DFT results

NbV2SnO8 (Immm); GGA-PBEsol (remark: doubtful: the cell and its end members may not have kept one structure); ΔH_mix relative to VSnO4 (Cmmm) and NbVO4 (Cmmm) 16.61 meV atom⁻¹